* quartz-type germanium(IV) oxide, Hf-on-Ge substitution, defect charge +1, electron spin 1/2, point symmetry ~C1: HSE06 summed spin population Σρ(Ge) -0.01 electrons, summed spin population Σρ(Hf) -0.02 electrons, summed spin population Σρ(O) 1.03 electrons
* zinc-blende SiGe, Mn-on-Si substitution, ordered alloy, 0 charge state, total spin 3/2, near-C3v symmetry: r2SCAN on HSE06 geometries (remark: may be spin-contaminated; sensitive to the k-mesh) summed spin population Σρ(Ge) -0.80 electrons, summed spin population Σρ(Mn) 4.07 electrons, summed spin population Σρ(Si) -0.27 electrons
* hexagonal La2O3 [P-3m1], Ge on La's site next to Si on La's site, charge +1, spin 1/2, about C1 symmetry: PBEsol on HSE06 geometries (remark: this charge is never the stable one) summed spin population Σρ(Ge) 0.44 electrons, summed spin population Σρ(La) 0.05 electrons, summed spin population Σρ(O) 0.51 electrons, summed spin population Σρ(Si) 0.00 electrons
* diamond-cubic germanium, Si–N complex (Si_Ge–N_Ge), S = 1/2 center of roughly Cs symmetry in charge state 0, lattice constants from experiment: r2SCAN on HSE06 geometries summed spin population Σρ(Ge) 0.89 electrons, summed spin population Σρ(N) 0.09 electrons, summed spin population Σρ(Si) 0.01 electrons